{"formula": "film of WSi₂ on 4H-SiC(000-1)", "xc": "r2SCAN", "interface energy E_int [J m⁻²]": 2.39}
{"formula": "RuP₂(101) with a BaO₂(001) overlayer", "xc": "r2SCAN+rVV10", "work of separation [J m⁻²]": 1.02, "smallest cross-interface atomic separation [Å]": 1.59, "interfacial dipole shift [eV]": -0.65}
{"formula": "PbSnO₃/K₀.₅Ag₀.₅NbO₃ heterojunction on a (001) K₀.₅Ag₀.₅NbO₃ substrate", "xc": "a dielectric-dependent hybrid+SOC", "remark": "this method failed a lab check: barrier for electrons", "CBO (K₀.₅Ag₀.₅NbO₃ relative to PbSnO₃) [eV]": -0.685}
{"formula": "cubic ZrO₂(111) deposited on Na₂PtO₂(001)", "xc": "r2SCAN+rVV10 with HSE06 band edges", "VBO (ZrO₂ relative to Na₂PtO₂) [eV]": -1.84, "CBO (ZrO₂ relative to Na₂PtO₂) [eV]": -0.04}